DFT results

Calculations on Hf$_2$Ge (P-62m) with r2SCAN+SOC yield an electronic density of states near the Fermi level (within about 0.4 eV) of 0.468 states/eV per atom.

With HSE06 hybrid DFT, we obtain for a substitutional tin impurity at the silicon site (Sn$_\text{Si}$) (next to 10 Mo) in WMo$_9$Ge$_4$Si$_2$ (P1) (1 of 4 replaced) an electronic density of states near the Fermi level (within about 0.4 eV) of 0.468 states/eV per atom.

Calculations on Ge substituting for C (site 3 of 8) in Ta3Si5C8 (P3m1) (3.12% Ge) with HSE06 hybrid DFT yield an electronic density of states near the Fermi level (within about 0.4 eV) of 0.210 states/eV per atom.

Calculations on La$_2$Cu$_4$GeSbP$_2$ (I2$_1$2$_1$2$_1$) with r2SCAN+SOC yield an electronic density of states near the Fermi level (within about 0.4 eV) of 0.199 states/eV per atom.

With r2SCAN meta-GGA, we obtain for TaRu$_2$RhAl$_2$ (P4mm) an electronic density of states near the Fermi level (within about 0.4 eV) of 0.537 states/eV per atom.

Calculations on L13 Pt$_3$Cu with r2SCAN meta-GGA yield an electronic density of states near the Fermi level (within about 0.4 eV) of 0.889 states/eV per atom.

With DFT (PBEsol), we obtain for a neutral iridium antisite on the tantalum site (Ir$_\text{Ta}$) in Ta$_2$IrB$_2$ (P4/mbm) (30-atom host supercell) an electronic density of states near the Fermi level (within about 0.4 eV) of 0.437 states/eV per atom.

With HSE06 hybrid DFT, we obtain for Ge$_3$Si$_3$C$_4$ (Imm2) an electronic density of states near the Fermi level (within about 0.4 eV) of 0.086 states/eV per atom.